With DFT-r2SCAN, we obtain for Ti at the Hf position in BaHfAl4 (F-43m) (1 in 4) (remark: doubtful: it includes the strain energy of another functional's geometry) a substitution energy of 0.4 eV.

With PET-OMAD-S (machine-learned potential), we obtain for vanadium at the Ta position in TiWTaC3 (I4mm) (1 in 5) a substitution energy of 0.4 eV.

With DFT-PBE, we obtain for C substituting for N in rock-salt HfN (Fm-3m) (1 in 16) (remark: doubtful) a substitution energy of 0.8 eV.

Calculations on As substituting for Te in HfSTe (P3m1) (1 in 9) with PBE+D3(BJ) yield a substitution energy of 0.8 eV.

Calculations on C at the N position (next to 3 In and 3 Ti) in Ti2InN3 (P-3m1) (1 in 12) with MACE-MPA-0 (machine-learned potential) yield a substitution energy of 1.7 eV.

With DFT (LDA), we obtain for As substituting for Te (site 3 of 7) in GeSc2Sb2Te7 (P3m1) (1 in 21) (remark: doubtful: it includes the strain energy of another functional's geometry) a substitution energy of 1.3 eV.

Calculations on Al substituting for Ge (site 2 of 2) in Ge2Sb2Te5 (Cm) (1 in 8) with DFT-PBEsol yield a substitution energy of -0.4 eV.

With DFT-PBE, we obtain for Pb at the Ga position in A15 Nb3Ga (1 in 8) a substitution energy of 1.3 eV.

With DFT-r2SCAN, we obtain for O at the N position in Ta2NbN3 (P-6) (1 in 18) (remark: doubtful: it includes the strain energy of another functional's geometry) a substitution energy of -0.8 eV.

Calculations on Pb at the As position in NbSiAs (P4/nmm) (1 in 8) with DFT-r2SCAN yield a substitution energy of 1.9 eV.

Calculations on Cu at the Ni position in CoNiSi4 (R-3m) (1 in 4) with PET-OMat-S (machine-learned potential) yield a substitution energy of 1.5 eV.

With DFT (LDA), we obtain for As at the Te position (site 4 of 6) in BiSb3Te6 (Cm) (1 in 18) (remark: doubtful: it includes the strain energy of another functional's geometry) a substitution energy of 0.6 eV.

With PET-OMAD-S (machine-learned potential), we obtain for Zn at the In position in ordered In0.5Al0.5As (R3m) (under -1.2% of biaxial strain in the (0001) plane ({111} on the underlying cubic axes), 1 in 7) a substitution energy of 0.3 eV.

Calculations on Mg at the Li position in ordered Na0.5Li0.5NbO3 (R3) (1 in 4) with RPBE (remark: doubtful: it includes the strain energy of another functional's geometry) yield a substitution energy of 0.0 eV.

With DFT-PBEsol, we obtain for In at the Cd position in CdHg2S3 (P3m1) (1 in 4) (remark: doubtful: it includes the strain energy of another functional's geometry) a substitution energy of 0.4 eV.

With DFT-r2SCAN, we obtain for Al at the Zn position in ordered Cd0.5Zn0.5O (P-4m2) (1 in 8) (remark: doubtful) a substitution energy of -3.9 eV.